First-principles data

At the harmonic transition-state theory on r2SCAN+rVV10//rev-vdW-DF2 level, the surface reaction N2O_ads → N2_ads + O_ads on Rh(111) with 9.9 × 10¹⁴ cm⁻² of preadsorbed CO (1.01 nm² cell) (remark: the same calculation in rev-vdW-DF2 missed its lab check on clean surfaces' barriers; the saddle is mainly another motion than the bond's breaking; the slab's lower magnetic state isn't used) shows a log₁₀ of the forward rate constant kf (s⁻¹) at 200 °C of 2.8, a log₁₀ of the forward rate constant kf (s⁻¹) at 300 °C of 4.4, a log₁₀ of the forward rate constant kf (s⁻¹) at 400 °C of 5.5, a log10 of the backward rate constant in site⁻¹ s⁻¹ at 300 °C and unit coverages of -12.8 and a log10(sr) at 300 °C, with sr the reactive sticking coefficient without blocking by the layer of -5.0.